| Compound | Space group | System | Method | Remark | Result | experiment |
|---|---|---|---|---|---|---|
| Li2Ni3F8 | C2/m | - | r²SCAN+U | the magnetic order is undecided | magnetic moment per atom 0.46 Bohr magnetons per atom | - |
| cubic Mn3AuN | Pm-3m | (111) surface plane | r2SCAN | - | E_vac − EF 4.60 eV | - |
| LiAg5Au4 | Cmmm | - | r2SCAN | - | modulus of rigidity 29 GPa; modulus of elasticity in tension 81 GPa | - |
| orthorhombic ZrCoSi | Pnma | (112) surface plane | r2SCAN | - | E_vac − EF 4.05 eV | - |
| Sc6S5 | C2/m | - | r2SCAN | - | bulk modulus B0 96 GPa | - |
| tetragonal YSc(PO4)2 | I-4m2 | - | r2SCAN | - | magnetic moment per atom 0.00 Bohr magnetons per atom | - |
| orthorhombic YNiSn3 | Pbcm | (301) surface plane, NSP calculation | r2SCAN | perhaps lowered by a distortion | surface formation energy 0.94 J/m² | - |
| TiSnO4 | Cmmm | - | r2SCAN | - | atomic volume 11.3 Å3/atom | - |
| orthorhombic Co2Si (dicobalt silicide) | Pnma | - | r²SCAN+DMFT at 600 K with a fixed double counting, paramagnetic | - | DMFT bandgap Eg in the PM phase 0.0 eV; maximum instantaneous local moment along a single axis (DMFT) 1.37 μ_B; largest long-time local moment (z component, paramagnetic DMFT) 0.24 μ_B | band gap 0 eV (metallic, no gap) |
| BaYF5 | C2/c | - | r2SCAN | - | magnetic moment per atom 0.00 Bohr magnetons per atom | - |
| MAB phase manganese aluminum boride | - | (151) surface plane | r2SCAN | - | surface formation energy 2.27 J/m² | - |
| tetragonal SrSc2F8 | I-42m | - | HSE06 | - | theoretical minimum direct band gap 9.15 eV | - |
| orthorhombic Cd4Te3Se | Pmn21 | - | r²SCAN+rVV10 | - | modulus of rigidity 13 GPa; modulus of elasticity in tension 36.4 GPa | - |
| rhombohedral Sc5SbSe4 | R-3m | - | r²SCAN+rVV10 | - | volumetric mass density 5.13 g/cc; E_compound − E_competing phases 44 meV per atom; atomization energy per atom 5.15 eV per atom; density of states at the Fermi level 0.48 per eV per atom | - |
| YInS3 | Pnma | - | r²SCANh | - | theoretical minimum direct band gap 2.73 eV; theoretical band gap with SOC 2.73 eV; volumetric mass density 4.52 g/cc; E_compound − E_competing phases 55 meV per atom | - |
| hexagonal Zr5Sn4 | P63/mcm | (0001) surface plane | r2SCAN | - | E_vac − EF 3.72 eV | - |
| montebrasite (LiAl(PO4)(OH)) | - | (010) surface plane | r2SCAN | - | surface formation energy 0.84 J/m² | - |
| monoclinic LiZnBO3 | Cc | - | AFQMC on cohesion (against r²SCAN) | - | cohesive energy correction ΔE_coh from AFQMC -0.02 eV per atom | - |
| α-gadolinium molybdate | - | - | r²SCAN+U | - | formation energy from the elements -2.60 eV per atom | - |
| Zn2Ge2AsP3 | C2 | (20-1) surface | r2SCAN | - | surface formation energy 0.90 J/m² | - |
| Mn12Ge5 | I4/m | - | r2SCAN | - | formation energy from the elements -0.13 eV per atom | - |
| AlSb | F-43m | - | HSE06 | - | theoretical minimum direct band gap 2.31 eV | smallest direct gap 2.2 eV (Gamma-point gap) |
| hexagonal NaBaAs | P-62m | - | HSE06 | - | theoretical band gap Eg 1.36 eV | - |
| β-Ti3Au | Pm-3n | - | r2SCAN | - | volumetric mass density 8.59 g/cc; E_compound − E_competing phases -112 meV per atom; atomization energy per atom 4.76 eV per atom; density of states at the Fermi level 0.85 per eV per atom | - |
| YFe4Al8 | I4/mmm | (101) surface | r2SCAN | - | surface formation energy 1.85 J/m² | - |
| orthorhombic Nb3MoRu | Cmcm | - | r²SCAN+rVV10 | - | bulk modulus B0 232 GPa | - |
| monoclinic Na3Sc2IrO6 | C2/m | - | r2SCAN | - | volumetric mass density 5.49 g/cc; E_compound − E_competing phases 23 meV per atom; atomization energy per atom 5.41 eV per atom | - |
| Bi5Ir2O12 | C2/m | - | r2SCAN | - | modulus of rigidity 48 GPa; modulus of elasticity in tension 127 GPa | - |
| uzonite (tetraarsenic pentasulfide) | - | scheme: MBD, parts: molecules | HSE06 without dispersion (on r²SCAN+rVV10's structures) | - | crystal lattice energy from the HSE06 hybrid functional without van der Waals corrections 9.3 kJ mol⁻¹ | - |
| hexagonal NbCu2 | P6/mmm | (10-10) surface plane | r2SCAN | - | surface formation energy 2.54 J/m² | - |
| monoclinic Zr5Se8 | Cm | - | r²SCAN+rVV10 | - | formation energy from the elements -1.51 eV per atom | - |
| CuSbS | Pnma | - | r²SCAN+rVV10 | - | modulus of rigidity 27 GPa; modulus of elasticity in tension 70 GPa | - |